When chalcopyrite CuAlTe2 is calculated with HSE06 with spin-orbit coupling, the overall share of the valence edge's spins on one axis in HSE06 is 50 %, the spin splitting at the conduction edge in HSE06 is 0.000 meV, the linear coefficient of the conduction edge's spin splitting in HSE06 is 0.03 eV Å, the share of Rashba's pattern in the conduction edge's spins in HSE06 is 0.00 %, the valley splitting of the valence edge in HSE06 is 0.000 meV and the excess of the least direct gap over the band gap with spin-orbit coupling in HSE06 is 0.00 eV.